Compound & Space group & Case & Functional & Result \\
\hline
YPd3Ga4 & P4/mmm, no. 123 & - & r²SCAN & ρ 7.882 g/cm3; average distance from each atom to its closest neighbor 2.608 Å \\
Pb2SeTe & P4/nmm & +2.4% biaxial strain in the (001) plane, other dimensions held & PET-OMat-S (machine-learned potential) & lowest ω_opt(Γ) (< 0 if imaginary) -58.88 cm^-1 \\
Cd3Hg2Se5 & R3m, no. 160 & -1% biaxial strain parallel to (10-10) & r²SCAN & calculated direct gap E_g,dir 0.167 eV \\
MnP-type nickel germanide & - & -1% strain applied along the [001] axis & r²SCAN & DOS near E_F (about ±0.2 eV) 0.290 states/eV per atom; strain energy per atom 0.471 meV atom⁻¹; σ (uniaxial, tension positive) -1.245 GPa \\
TiNb2Al9 & Fmmm & at 2.5 GPa & r²SCAN & lattice constant a 5.385 Å; lattice parameter b 8.528 Å; cell length c 16.15 Å; ρ 4.269 g/cm3; average distance from each atom to its closest neighbor 2.682 Å; shortest center-to-vertex distance in the Ti coordination polyhedron 2.667 Å \\
InGa3Al4Sb8 & R3m, no. 160 & - & HISS & effective mass of electrons 0.10 mₑ \\
Ta2NbWC2 & P3m1, no. 156 & - & PBEsol & volume 13.3 Å³/atom \\
ε-indium monoselenide & - & - & PET-OMAD-S+D3(BJ) (machine-learned potential) & volume 27.3 Å³/atom \\